Computed values

Compound; Space group; Method; Plasma frequency [eV]; Rms Fermi velocity [×10⁵ m/s]; Resistivity times mean free path [×10⁻¹⁶ Ω m²]; Lowest plasma frequency [eV]; Highest plasma frequency [eV]; Resistivity times mean free path along best axis [×10⁻¹⁶ Ω m²]
CuLa2Pt; Pmc21, orthorhombic; r2SCAN; 3.09; 3.29; 18.8; 2.97; 3.19; 18.1